Computed values

When ZrTi3C4 (Cmmm) is calculated with r2SCAN, the electron-phonon coupling constant λ is 0.220 and the electrons' mean free path at 300 K is 18.87 nm.

When NiTaTi (Fmmm) is calculated with r2SCAN, the electron-phonon coupling constant λ is 0.645 and the electrons' mean free path at 300 K is 2.135 nm.

When TiZr2Pt (Ama2) is calculated with r2SCAN, the electron-phonon coupling constant λ is 0.925 and the electrons' mean free path at 300 K is 1.520 nm.

When YLaCd4 (F-43m) (at the lattice parameters of Mg4LaY) is calculated with r2SCAN, the electron-phonon coupling constant λ is 0.830 and the electrons' mean free path at 300 K is 2.955 nm.

When InTi2C (P63/mmc) (+1.2% equibiaxial strain in (10-10)) is calculated with PBEsol, the electron-phonon coupling constant λ is 0.128 and the electrons' mean free path at 300 K is 17.80 nm.

We ran PBEsol on ZnAl (Cm) and found that its electron-phonon coupling constant λ is 0.458 and its electrons' mean free path at 300 K is 15.44 nm.

We ran r2SCAN on orthorhombic NiSi (Pnma) ((001)-plane biaxial strain: +4.5%, cell clamped out of plane) and found that its electron-phonon coupling constant λ is 0.251 and its electrons' mean free path at 300 K is 12.23 nm.

We ran PBEsol on Ta2WTi3 (Amm2) (on the lattice of Ta2WMo3) and found that its electron-phonon coupling constant λ is 1.194 and its electrons' mean free path at 300 K is 1.727 nm.